Simulation summary

initially bare Si(111), with adatoms and rest atoms (2×2), after adsorbing 11.7 F per nm² (1.53 nm² cell) was studied in r2SCAN+rVV10 (remark: a rebuilt layer, which a real surface needn't reach; this method missed its lab check on level shifts), where its shift of the vacuum level from the unmodified surface (against the potential deep in the slab) equals 1.59 eV.
Within r2SCAN+rVV10, 4H-SiC(11-20), clean before adsorbing 7.5 O nm⁻² (surface area of 1.07 nm² per cell) (remark: a rebuilt layer, which a real surface needn't reach; this method missed its lab check on level shifts) is found to have a shift of the vacuum level from the unmodified surface (against the potential deep in the slab) of 0.49 eV.
bixbyite Y2O3(111) with 1.5 O nm⁻² substituted by S, starting from the clean surface (surface area of 1.94 nm² per cell) was studied in rev-vdW-DF2//r2SCAN+rVV10, where its shift of the vacuum level from the unmodified surface (against the potential deep in the slab) equals 0.91 eV.
a rearranged form of bare β-Si3N4(0001), after adsorbing 2.7 H per nm² (1.50 nm² cell) was studied in HSE06//r2SCAN+rVV10, where its shift of the vacuum level from the unmodified surface (against the potential deep in the slab) equals -0.67 eV.
Within HSE06//r2SCAN+rVV10, diamond(100)-(2×1), with one H on each dimer atom, after replacing 1.0 H per nm² by Cl (1.01 nm² cell) (remark: r2SCAN+rVV10 missed its lab check on level shifts) is found to have a shift of the vacuum level from the unmodified surface (against the potential deep in the slab) of 0.42 eV.
GaN(10-10) with one NH2 on each top Ga and one H on each top N, after 1.0 NH2 per nm² are replaced by F (surface area of 0.99 nm² per cell) was studied in rev-vdW-DF2//r2SCAN+rVV10, where its shift of the vacuum level from the unmodified surface (against the potential deep in the slab) equals 0.29 eV.
reconstructed NH2-bearing α-cristobalite SiO2(101) carrying 0.6 adsorbed HF per nm² (surface area of 1.63 nm² per cell) was studied in RPBE//r2SCAN+rVV10 (remark: the surface is metastable, as it has a lower form), where its shift of the vacuum level from the unmodified surface (against the potential deep in the slab) equals 0.18 eV.
Within rev-vdW-DF2//r2SCAN+rVV10, initially bare rutile GeO2(110), after replacing 5.6 O per nm² by S (1.07 nm² cell) (remark: a rebuilt layer, which a real surface needn't reach; sensitive to the slab's thickness) is found to have a shift of the vacuum level from the unmodified surface (against the potential deep in the slab) of -0.26 eV.
initially bare α-Al2O3(1-102), after adsorbing 8.2 HF per nm² (1.22 nm² cell) was studied in RPBE//r2SCAN+rVV10, where its shift of the vacuum level from the unmodified surface (against the potential deep in the slab) equals 2.48 eV.
Ge(110) bearing one H per top Ge atom, following adsorption of 2.2 HCl per nm² (surface area of 1.36 nm² per cell) was studied in r2SCAN+rVV10 (remark: a rebuilt layer, which a real surface needn't reach; this method missed its lab check on level shifts), where its shift of the vacuum level from the unmodified surface (against the potential deep in the slab) equals 0.57 eV.
Within rev-vdW-DF2//r2SCAN+rVV10, GaAs(110) + 4.4 H/nm² (adsorbed on the bare surface) (surface area of 1.35 nm² per cell) (remark: r2SCAN+rVV10 missed its lab check on level shifts) is found to have a shift of the vacuum level from the unmodified surface (against the potential deep in the slab) of -0.11 eV.
Within rev-vdW-DF2//r2SCAN+rVV10, the initially bare (110) surface of rutile SnO2 after exchanging 3.1 oxygen atoms per square nanometer for 2 bromine atoms apiece (surface area of 1.29 nm² per cell) (remark: sensitive to the slab's thickness) is found to have a shift of the vacuum level from the unmodified surface (against the potential deep in the slab) of -0.03 eV.